Computed values

With r2SCAN, we obtain for Ag at an interstitial site (Ag_i) in V2AlC (vanadium aluminum carbide) [P63/mmc] a magnetic moment of Ag of 0 μB, a relaxation volume of 19.5 Å³, a shortest Ag-Al distance of 2.23 Å and a shortest Ag-V distance of 2.74 Å.
Calculations on the solute Ag on the (111) surface of Co (cobalt) [Fm-3m] (Ag_ad bound to the close-packed B-step with a triangular microfacet, one adatom per 7.3 Å step length, non-reconstructed (332) vicinal slab, 11.3 Å terraces) with PBEsol yield a magnetic moment of Ag of 0.0 μB.